Simulation summary

When a Ga atom (bonded to 4 O; 3.48 Å from the defect) at interstitial H (charge -1; as H on metal; nearest metals Ga at 1.5 Å, Zn at 2.3 Å, Ga at 2.5 Å, Ga at 2.9 Å and Zn at 3.0 Å) in am-InGaZnO4 is calculated with HSE06 on r2SCAN geometries (remark: such values missed their lab check; a learned potential made the glass; the structure isn't a minimum in HSE06; usually not the lowest form at this charge), the quadrupole coupling C_Q of ⁷¹Ga is -12.6 MHz.